Q: What does DFT (PBE) give for monoclinic Y2ScGaAlN5 (Cm) (remark: doubtful: it includes the strain energy of another functional's geometry)?
A: The energy of mixing from Y2Sc2AlN5 and Y2Ga2AlN5 in the Cm structure is 21.79 meV/atom.